Benchmark for Mg2Ga (P-62c)

Lattice constant a
- lab: 7.85 Å (~C22)
- lab: 7.87 Å (hexagonal)
- lab: 7.861 Å (hexagonal)
- lab: 7.794 Å (hexagonal)
- calculated, r²SCAN: 7.645 Å
- calculated, PBEsol: 7.662 Å

Formation energy
- lab: -27.2 kJ/mol, or -0.0941 eV/atom (formation enthalpy, derived from measured fusion and liquid mixing enthalpies, fusion and mixing calorimetry)
- calculated, r²SCAN: -0.152 eV/atom
- calculated, SevenNet-0 (machine-learned potential): -0.129 eV/atom
- calculated, PBEsol: -0.145 eV/atom
- calculated, PBE: -0.137 eV/atom

Density
- lab: 3.25 g/cm³ (single crystal, X-ray density)
- calculated, r²SCAN: 3.33 g/cm³
- calculated, PBE: 3.23 g/cm³
- calculated, PBEsol: 3.329 g/cm³